Simulation summary

Ba3MgO (space group Pm-3m), -1% biaxial strain in the (001) plane | SevenNet-0 (machine-learned potential) | lowest ω_opt(Γ) (< 0 if imaginary): 50.63 1/cm
Al6 Pt4 Rh1 Ru1 (space group I4/mmm) | HSE12 | DOS within ~0.4 eV of EF: 0.190 states/eV per atom | highest phonon frequency at q = 0 for the cell used in the calculation: 388.0 1/cm
As2 Ga1 In5 Sb4 (space group C2), (001)-plane biaxial strain: +3% | PET-OMAD-S (machine-learned potential) | lowest ω_opt(Γ) (< 0 if imaginary): 38.91 1/cm
Al1 W2 (space group P6₃/mmc) | r2SCAN meta-GGA | DOS within ~0.2 eV of EF: 0.640 states/eV per atom | direction-averaged Drude plasma frequency: 5.077 eV | unscreened plasma energy in the basal plane: 5.022 eV | unscreened plasma frequency along c: 5.184 eV | mean ρ0 × λ over crystal directions: 9.699 10⁻¹⁶ Ω m² | product of resistivity and electron mean free path in the ab plane: 9.545 10⁻¹⁶ Ω m²
As3 Be2 P1 Sn2 (space group C2), (001) in-plane biaxial strain of +3%, no out-of-plane cell relaxation | HSE06 hybrid DFT | calculated min. direct gap: 1.516 eV | strain energy Es: 19.76 meV per atom | average in-plane stress (tensile positive): 4.614 GPa
W2Se2STe (space group Cm) | rVV10 (remark: doubtful) | directional harmonic mean hole mass ⟨1/mh*⟩⁻¹: 0.672 m_e
As2 Ga1 In3 P1 Sb1 (space group Cm) | DFT-LDA | enthalpy of formation: -0.17 eV/atom
NaBiTe2 (space group R-3m) | r2SCAN meta-GGA | ρ: 6.125 g/cm^3 | avg. NN distance rNN: 3.183 angstrom | a-axis lattice constant: 4.483 angstrom | c-axis length: 22.76 angstrom | average nearest-neighbor distance at the 6-coordinate Te site: 3.210 angstrom
NbRu3 (space group P63/mmc) | optB88-vdW | DOS within ~0.2 eV of EF: 1.392 states/eV per atom
cubic VFeSb | DFT (PBEsol) | average volume per atom: 15.6 A^3/atom
Ge2 Ni1 Pt1 Si2 (space group R3̄m) | SevenNet-0 (machine-learned potential) | average volume per atom: 15.9 A^3/atom
In1 O2 Ti4 Zn1 (space group P6̄m2), (101̄0)-plane biaxial strain: +1.2% | PET-OMAD-S (machine-learned potential) | lowest ω_opt(Γ) (< 0 if imaginary): 71.71 1/cm
Ag2 B2 S2 Se1 Te1 (space group C2), (001) in-plane biaxial strain of +3.6%, no out-of-plane cell relaxation | HSE06 hybrid DFT | calculated min. direct gap: 2.331 eV
Br2 I2 O1 Rb1 Ta1 (space group C2) | MVS (remark: doubtful) | directional harmonic mean hole mass ⟨1/mh*⟩⁻¹: 0.794 m_e
Al5 As1 P2 Sb2 (space group R3m) | r2SCAN0 | calculated min. direct gap: 2.043 eV
Bi1 Ga1 O6 W1 (space group P312) | DFT (PBEsol) | average volume per atom: 12.7 A^3/atom